Computed values

According to PBEsol, triclinic Ba10N4SeS3 (P1) (remark: doubtful) has an εs of 23.
At the RPA@r²SCAN level, rhombohedral ZnIrH6 (R-3) shows a ΔHf of 0.4 eV per atom.
At the PET-OMAD-S (machine-learned potential) level, rhombohedral Zn2Cd3S3Te2 (R3m) shows a lowest q = 0 optical phonon frequency ν_opt (minus sign if imaginary) of 26.53 cm-1.
At the r2SCAN level, trigonal CaPbSeO6 (P312) shows a cell volume per atom of 13 Å³/atom.